DFT results

We ran r²SCAN on neutral V_{La} (12-fold site) in La₅Ag₂Sb (I4/mcm, No. 140) (calculated in a cell of 32 atoms) and found that its density of states N(E) averaged over approximately EF ± 0.4 eV is 1.160 states/eV per atom. When a neutral V-on-Ni antisite (10-fold site) in VNi5In (P4/mmm) (28-atom cell) is calculated with LDA, the density of states N(E) averaged over approximately EF ± 0.4 eV is 0.772 states/eV per atom, the near-EF spin polarization is 0.57 %, the total magnetic moment per cell is 1.594 Bohr magnetons and the max. atomic spin moment ms is 0.791 Bohr magnetons. We ran vdW-DF-cx on Ti substituting for Ni in V3Ni (Pm-3n) (1 in 8) and found that its density of states N(E) averaged over approximately EF ± 0.4 eV is 1.244 states/eV per atom. When Ti4MoAl3 (I4/mmm) is calculated with r²SCAN (remark: doubtful: the average over energy may be far from the value at the Fermi level itself, and can even change the other way), the density of states N(E) averaged over approximately EF ± 0.4 eV is 0.756 states/eV per atom.